First-principles data

Within r²SCAN, Ba₂PtZn₂ in C2/m is found to have a calculated band gap in the presence of spin-orbit coupling of 0.00 eV.

K₂Cu₂GeS₄ in P2/c was studied in r2SCAN shifted to the HSE06 gap, where its refractive index at 589 nm normal to the bc plane equals 2.29, its refractive index for 589 nm light polarised parallel to the b-axis equals 2.41 and its refractive index nc at 589 nm equals 2.51.